First-principles data

We ran r2SCAN+rVV10 on magnesium mercury telluride (MgHg2Te3) (Cmc2_1, No. 36) and found that its Hg 5d orbital occupancy per atom is 10, its barycentre of the filled part of the Hg 5d band referenced to the valence band edge E_v is -6.73 eV, its Te 5s orbital occupancy per atom is 1.9, its barycentre of the filled part of the Te 5s band referenced to the valence band edge E_v is -10.97 eV, its Te 5p orbital occupancy per atom is 5.0 and its barycentre of the filled part of the Te 5p band referenced to the valence band edge E_v is -2.08 eV.
We ran r2SCAN on the Mg-In compound Mg2In5 (P4/mbm, No. 127) and found that its unscreened free-electron (Drude) plasma energy is 7.56 eV, its smallest principal Drude plasma energy ħω_p is 7.29 eV, its lowest bulk plasmon energy is 11.39 eV, its plasmonic figure of merit −ε′/ε″ at 633 nm is 2.1, its opaque-surface solar absorptance α_sol is 12 % and its luminous transmittance T_lum for a 10 nm thin film is 18 %.
We ran r2SCAN+U on niobium vanadium oxide (NbVO4) (P2_1/c, No. 14) and found that its calculated rate of change of the minimum vertical gap with the natural logarithm of volume is 3.80 eV, its fractional change in magnetic moment per fractional change in volume is 0.11 and its bulk modulus (K) is 193 GPa.
We ran r2SCAN on uranium cobalt phosphide (UCoP2) (P4/nmm, No. 129) and found that its EFG V_zz (Co) is -0.75 ×10²¹ V/m², its asymmetry parameter η of the Co EFG tensor is 0.00, its absolute value of the nuclear quadrupole coupling constant of cobalt is 7.59 MHz and its frequency of the uppermost Co NQR line is 1.63 MHz.
When strontium rhodium antimonide (SrRh2Sb2) (I4/mmm, No. 139) is calculated with r2SCAN, the Rh–Sb nearest-neighbor distance is 2.60 Å and the Sr–Sb nearest-neighbor distance is 3.52 Å.
We ran r2SCAN on the Sr-Ni-Ga compound SrNiGa3 (Cmcm, No. 63) and found that its reflectivity at 450 nm is 46 %, its reflectivity at 550 nm is 57 %, its reflectivity at 633 nm is 61 % and its reflectivity at 650 nm is 62 %.
When the Fe-Pd-Ga compound FePdGa2 (P4/mmm, No. 123) is calculated with r2SCAN, the enthalpy of formation is -0.29 eV/atom.
We ran r2SCAN on Ag2AsBS4 (Pmn2_1, No. 31) and found that its hydrostatic pressure coefficient of the energy gap is -29.1 meV/GPa, its calculated change in band gap per unit volumetric strain is 1.70 eV, its calculated rate of change of the minimum vertical gap with the natural logarithm of volume is 0.39 eV and its bulk modulus (K) is 58.4 GPa.